Simulation summary

When tetragonal Y5Ni2Cu intermetallic in I4/mcm, #140 is calculated with r²SCAN, the interband ε_2 averaged over 800–2500 nm is 43. We ran r²SCAN on orthorhombic YZn6Ga6 intermetallic in Immm, #71 and found that its elastic shear modulus is 15.3 GPa, its modulus of elasticity is 43.0 GPa, its Poisson's ratio is 0.41, its crystal density is 6.91 g/cm^3, its incompressibility K is 75.5 GPa and its universal anisotropic index is 3.0.